Calculated properties

Q: What does r²SCAN give for trigonal K3AgCd2F9 (P-3m1)?
A: The EFG Vzz (Ag) is 0.31 ×10²¹ V/m², the asymmetry parameter of the electric field gradient at Ag is 0.00, the EFG Vzz (Cd) is -0.78 ×10²¹ V/m² and the asymmetry parameter of the electric field gradient at Cd is 0.00.

Q: What does r²SCAN give for tetragonal Ti2PtCu (I4/mmm)?
A: The volume per atom is 14.8 Å³/atom.

Q: What does r²SCAN give for orthorhombic niobium oxynitride (NbON) (Fdd2)?
A: The elastic constant C11 is 313 GPa, the elastic constant C12 is 150 GPa, the elastic constant C13 is 223 GPa, the elastic constant C22 is 394 GPa, the elastic constant C23 is 160 GPa and the elastic constant C33 is 436 GPa.

Q: What does HSE give for cubic LiNbFeSi (F-43m)?
A: The theoretical bandgap energy is 1.07 eV.

Task: estimate the HSE result for orthorhombic Ag5PTe2S4 (Amm2).
Answer: theoretical band gap including spin-orbit coupling 0.15 eV

Q: What does r2SCAN+rVV10 give for tetragonal SbICl8 (P41)?
A: The electron occupation of the 5s subshell per antimony atom is 1.3, the occupied Sb 5s band centre relative to the VBM is -10.47 eV, the electron occupation of the 5p subshell per antimony atom is 2.2, the electron occupation of the 5p subshell per iodine atom is 3.9, the electron occupation of the 3p subshell per chlorine atom is 5.3 and the occupied Cl 3p band centre relative to the VBM is -1.87 eV.

Q: What does r²SCAN give for triclinic Cs3Ag2HP4O14 (P-1)?
A: The electron effective mass along [100] is 0.95 m₀.

Q: What does r2SCAN+rVV10 give for RbNdGeS4 (P21/m)?
A: The ΔHf is -1.49 eV/atom.

Q: What does r2SCAN+rVV10 give for Cu5Si2Te7 (C2)?
A: The occupied Te 5p band center relative to the Fermi level is -3.36 eV.

Q: What does r²SCAN give for cubic BaSrAg2 (Fm-3m)?
A: The C_abs/V of a small sphere in water (400–700 nm) is 22 μm²/μm³ and the C_abs/V of a small sphere in water (700–1350 nm) is 17 μm²/μm³.

Task: estimate the r²SCAN result for Ti2MnFePt2Al2 (P-4m2).
Answer: ΔHf -0.73 eV/atom

Q: What does r2SCAN+rVV10 give for rhombohedral BaSrBr4 (R-3m)?
A: The volume per atom is 35.3 Å³/atom.

Q: What does r2SCAN+rVV10 give for tetragonal Cs2NbIBr5 (I4mm)?
A: The VBM offset between the two spin channels is 1.35 eV and the energy separation between the spin-up and spin-down conduction band minima is 0.45 eV.

Q: What does r²SCAN give for Ni2Pt3Ag (P4/mmm)?
A: The Ni 3d PDOS at EF (states/eV/Ni atom) is 1.23, the Pt 5d PDOS at EF (states/eV/Pt atom) is 0.57 and the Ag 4d PDOS at EF (states/eV/Ag atom) is 0.098.

Q: What does r²SCAN give for tetragonal CeCm4O10 (I4/mmm)?
A: The Ce 5d PDOS at EF (states/eV/Ce atom) is 0.020, the Ce 4f PDOS at EF (states/eV/Ce atom) is 0.075, the N_6d(EF) of curium in states/(eV·Cm atom) is 0.029, the N_5f(EF) of curium in states/(eV·Cm atom) is 0.72 and the O 2p PDOS at EF (states/eV/O atom) is 0.37.

Q: What does r²SCAN give for orthorhombic Y2CoIrSi4 (Amm2)?
A: The bulk modulus K is 136 GPa.